At the rev-vdW-DF2 level, the reaction Mo(N(CH₃)₂)4* → Mo(CH₃NCH₂)(N(CH₃)₂)3* + H* on Mo(110) precovered with 9.1 CO per nm² (1.75 nm² surface supercell) (remark: this method missed its lab check on clean surfaces' barriers; any barrier to entering the layer is left out) shows an apparent activation barrier, referenced to the gas-phase reactant of -2.51 eV.
According to rev-vdW-DF2, the step Ru(acac)3* → Ru(CH₃C(O)CHC(CH₂)O)(acac)2* + H* on the (0001) face of ruthenium precovered by 5.0 CH₃ adsorbates per nm² (1.59 nm² cell, acac: acetylacetonate) (remark: this method missed its lab check on clean surfaces' barriers; any barrier to entering the layer is left out) has an apparent activation barrier, referenced to the gas-phase reactant of -0.95 eV.
According to RPBE//rev-vdW-DF2, the reaction Ir(C2H4)2(acac)* → Ir(C2H4)(acac)* + C2H4* on Ir(211) precovered with 7.7 NH per nm² (1.82 nm² cell, acac: acetylacetonate) (remark: the barrier may be far too high, as the path may not begin at the reactant's lowest pose; any barrier to entering the layer is left out) has an apparent activation barrier, referenced to the gas-phase reactant of 1.16 eV.
At the rev-vdW-DF2 level, O₂* dissociation to 2 O* on Rh(211) pre-covered with 5.6 Cl atoms/nm² (1.07 nm² surface supercell) (remark: this method missed its lab check on clean surfaces' barriers; any barrier to entering the layer is left out; the saddle is mainly another motion than the bond's breaking) shows an apparent activation barrier, referenced to the gas-phase reactant of -0.96 eV.